First-principles data

Crystal	Symmetry	Case	Theory	Remark	Result
CHNH2 on Al-terminated RuAl(100)	-	-	optB88-vdW//rev-vdW-DF2	the same calculation in rev-vdW-DF2 missed its lab check	formation energy (gas-phase references: CH4, NH3, H2) 1.45 eV
InGaZnO4	P2/m	Cr on Ga's site, Ga and Zn ordered in rows, charge +1, spin 1, about Cs symmetry, nucleus: O with 1 Cr at 1.90 Å and 3 In at 2.23 to 2.27 Å, 1.9 Å from the atom with the most spin	r²SCAN on HSE06 geometries	-	¹⁷O quadrupolar coupling constant CQ -1.81 MHz; Voronoi spin population of the atom 0.033 electrons
B4C	Cm	nitrogen interstitial (N_{i})	DD-RSH-CAM	a lower state may be missing; this method missed its lab check	most positive stable charge 0.00 e; lowest thermodynamically stable charge state -1 e
diamond-cubic Ge	Fd-3m	Au on Ge's site, charge -1, no free-carrier scattering	HSE06 (partly with r²SCAN force constants) + T-matrix and Boltzmann transport	the same calculation in r2SCAN missed its lab check on dopants that give free carriers; rough, as it's largely extrapolated to long waves; rough, as its electronic state depends on the k-points; the force constants are rough	kL (300 K, defect conc. 1e21 cm⁻³) 7.12 W/(m·K)
slab model of the orthorhombic Pbcn HfO2 (100) surface (free-standing, 6 cation layers)	-	indices for (a, b, c) = (4.9, 5.7, 5.2) Å, 2 H2O(ads) per 30 Å² on each side	r²SCAN+rVV10	not checked against measurements	cation Bader charge averaged over cation layer 1 on both sides (layer 1 = outermost) 2.68 e; cation Bader charge averaged over cation layer 2 on both sides (layer 1 = outermost) 2.66 e; cation Bader charge averaged over cation layer 3 on both sides (layer 1 = outermost) 2.66 e
α-quartz SiO2	P3221	F on O's site next to interstitial F, charge -1, spin 1/2, about C1 symmetry, nucleus: F with 1 Si at 1.74 Å, part of the defect, 2.19 Å from the atom with the most spin	PBEsol on HSE06 geometries	this charge is never the stable one; in a test radical the isotropic part was over 25% off the all-electron value	¹⁹F isotropic hfc constant 471 MHz; b(¹⁹F) in A∥ = a + 2b 164 MHz
ZrO2 in the polar orthorhombic Pca2_1 phase	-	(111) film, -1% biaxial strain, homogeneous switching with exchange of the polar and spacer layers	DFT-PBEsol	the same calculation in r2SCAN+rVV10 missed its lab check; real films switch at far lower fields	Ec,int from the path's maximum slope, forward direction 10.6 MV/cm; intrinsic switching field from the maximum slope of the energy path, backward 10.6 MV/cm
β-Si3N4	P63/m	vacancy-carbon pair (V_{N}–C_{Si}), charge 0, Cs symmetry, atom: the defect's C, with 3 N as neighbours	DFT-r2SCAN	-	highest single-atom vibrational wavenumber with all other atoms frozen 904 cm⁻¹; single-atom vibrational frequency along the axis of intermediate stiffness with all other atoms frozen 901 cm⁻¹; lowest vibrational wavenumber from the single-atom partial Hessian (all other atoms frozen) 470 cm⁻¹
the gas-phase dissociative ionization e⁻ + SiMe3(NHtBu) → SiMe2(NHtBu)⁺ + CH3 + 2 e⁻	-	-	PBE0-D3(BJ)//ωB97X-D3(BJ)	not checked against measurements	reaction threshold energy from thermochemistry at 0 K 9.16 eV
Er-doped rocksalt AlN with 41.7% of the cation sites substituted	-	zero pressure, one Al28Er20N48 SQS	DFT-PBEsol	the same calculation in r2SCAN+rVV10 missed its lab check	ΔE vs. wurtzite (B4) 166.4 meV per formula unit
bare Cu(111)	-	reaction [C4H9S]* + HfCp2Cl2 → Cl* + [C4H9S]Hf(C5H5)2Cl (HfCp2Cl2 = dichlorobis(cyclopentadienyl)hafnium) at a full inhibitor layer of butanethiol (bound by BuSH → C4H9S* + ½ H2; 6.1 per nm²), less one molecule per cell,, 1.48 nm² cell	r²SCAN+rVV10	not checked against measurements; an inhibitor lifts off the surface, over an unknown barrier; from a constrained structure, not a true saddle	ETS − E(separated reactants) 2.63 eV; activation barrier relative to the adsorbed state 3.26 eV
CH3O* on Pt(111)	-	surface cell area 1.29 nm²	r²SCAN+rVV10//rev-vdW-DF2	-	ΔEf per adsorbate at θ = 9.3 nm⁻² (ref. CH4(g), H2O(g), H2(g)) 1.77 eV; ΔEf per adsorbate at θ = 10.1 nm⁻² (ref. CH4(g), H2O(g), H2(g)) 1.89 eV; ΔEf per adsorbate at θ = 10.9 nm⁻² (ref. CH4(g), H2O(g), H2(g)) 2.05 eV
isolated neutral Mg–Y atom pair	-	lowest-lying state found, unrestricted orbitals	scalar-relativistic r²SCAN	-	⟨S²⟩ at 1.8 Å 1.83; ⟨S²⟩ at 2 Å 1.85; ⟨S²⟩ at 2.2 Å 1.86; ⟨S²⟩ at 2.4 Å 3.76; ⟨S²⟩ at 2.6 Å 3.76; ⟨S²⟩ at 2.8 Å 3.76
(2×1) Si(001) with H termination everywhere else	-	band of the antisymmetric Si-H stretch of SiH3 bonded to Si (2 modes per cell) at the reacting site after the step Si2H6(g) → Si2H5* + H* (at the two atoms of one dimer (bare Si and bare Si)), cell area 2.4 nm²	r²SCAN+rVV10	the product may have lower forms	bond length averaged over the stretching bonds 1.485 Å; interatomic force constant along the bond axis, from the Cartesian Hessian 16.6 eV/Å²
the reaction CH2C(O)CHCHCHC* → CH2C(O)CCHCHC* + H* on Rh(211)	-	-	rev-vdW-DF2	-	transition-state C–H bond length for the bond being broken 1.67 Å; ν_imag of the transition state (magnitude, slab frozen) 774 cm⁻¹; Bader charge on the adsorbate in the transition state (net) -0.93 e; zero-point energy contribution to the forward activation barrier -0.16 eV
gaseous tris(dimethylamido)bismuth (Bi(NMe2)3)	-	Bi atom (bonded to 3 N), molecule in vacuo	r²SCAN on r²SCAN+rVV10 geometries	-	ground-state Bader charge of Bi 1.41 e; Bi Bader charge (core-hole state, incl. hole charge) 1.67 e
reaction of adsorbed HCOOH with adsorbed Br to give adsorbed HCOO and adsorbed HBr on Mo(110) pre-covered with 5.3 Br atoms per nm²	-	surface cell area 1.12 nm²	harmonic transition-state theory on rev-vdW-DF2	this method missed its lab check on clean surfaces' barriers; the layer rearranges into a higher form than its reference, and a lower one may exist	base-10 logarithm of the per-site forward rate constant in s⁻¹ at 200 °C and unit coverages 0.2; base-10 logarithm of the per-site forward rate constant in s⁻¹ at 300 °C and unit coverages 2.5; base-10 logarithm of the per-site forward rate constant in s⁻¹ at 400 °C and unit coverages 4.1; base-10 logarithm of the per-site reverse rate constant in s⁻¹ at 300 °C and unit coverages 8.7
reaction CH3C(O)CHC(CH2)O* + O* → CH2C(O)CHC(CH2)O* + OH* on the Ru(0001) surface	-	-	harmonic transition-state theory on RPBE//rev-vdW-DF2	the barrier may be too low, as DFT didn't follow the whole path	base-10 logarithm of the per-site forward rate constant in s⁻¹ at 200 °C and unit coverages 1.9; base-10 logarithm of the per-site forward rate constant in s⁻¹ at 300 °C and unit coverages 3.8; base-10 logarithm of the per-site forward rate constant in s⁻¹ at 400 °C and unit coverages 5.1; base-10 logarithm of the per-site reverse rate constant in s⁻¹ at 300 °C and unit coverages 5.6
interstitial oxygen near the interface between amorphous Al2O3 and the underlying amorphous InGaZn4O7	-	0.6 Å from interface 2 on the amorphous InGaZn4O7 side, bonds to 1 In, 1 O, 1 Zn in charge state 0 and to 1 Al, 2 In, 1 Zn in charge state -2	TASK	one site in one model; the glass itself may hold the carrier; not converged with the cell's size; the same calculation in HSE06 missed its lab check	ε(0/-2) − E_VBM, a-InGaZn4O7 0.53 eV
As2Se3	C2/m	chromium interstitial (Cr_{i})	r²SCAN+rVV10 with HSE06 band edges	a lower state may be missing; this method missed its lab check on levels	0–0 transition energy for electron capture starting from charge state +3 0.69 eV; E_rel (e⁻ capture at q = +3) 0.13 eV; mean energy of the phonons coupled to electron capture by a center of charge +3 18 meV; Huang–Rhys factor S (lower bound, electron capture, q = +3) 7.2; classical energy barrier to non-radiative electron capture by the defect in charge state +3 0.60 eV; luminescence band width at 300 K for capture of an electron by the defect with charge +3 0.20 eV
Ir(111)-(2×2) with 0.25 ML of O in fcc sites	-	Cl atom (in a molecule with no bond to the surface; bonded to 2 F) of intact adsorbed ClF3, coverage 0.98 × 10¹⁴ cm⁻²	RPBE ΔSCF on r²SCAN+rVV10 geometries	not checked against measurements; partly dissociated, with a bond stretched by over 18%; at best metastable, as a reacted form is lower; a charge-transfer final state, so the main line may lie higher	Cl 2p3/2 BE shift from Cl with 3 bonded F neighbors in ClF3 vapor (WF of the adsorbate-free surface added) -6.00 eV
electron-attachment-induced cleavage of vapor-phase SiH2(NCO) into neutral SiH(NCO) and the atomic hydrogen anion	-	-	ωB97M-V//ωB97X-D3(BJ)	not checked against measurements	reaction threshold energy from thermochemistry at 0 K 1.64 eV
Al3Sc	Pm-3m	O trapped at a vacancy of Al, O next to 3 Al and 2 Sc, including the vacancy's formation, O taken from O2 gas, removed Al referred to the pure element	r²SCAN+rVV10 on rescaled r²SCAN geometries	not checked against measurements	E_sol (no ZPE) -1.93 eV; heat of solution with the ZPE correction calculated in r2SCAN -1.92 eV
the gas-phase reaction Rh(CH2CHCH2)3 → Rh(CH2CHCH2) + CH2CHCH2CH2CHCH2	-	-	transition-state theory on r²SCAN-D4//PBE0-D3(BJ) with Lindemann falloff	the same calculation in ωB97M-V missed its lab check on main-group rates; the saddle lies below the separated products	log10 k(T, p) in s⁻¹ for T = 300 °C, p = 100 Pa, bath gas N2 -2.6